* antiperovskite Mn4N [Pm-3m], N 1s core level, reference: TiN, in space group 225: r2SCAN binding energy EB (EF = 0) 397.77 eV, core-level shift 0.60 eV, initial-state contribution to the binding energy shift 0.62 eV, relaxation contribution to the binding energy shift -0.03 eV
* Zr₃O [R-3c], Zr(3d5/2) photoemission peak: HSE06 binding energy EB (EF = 0) 178.24 eV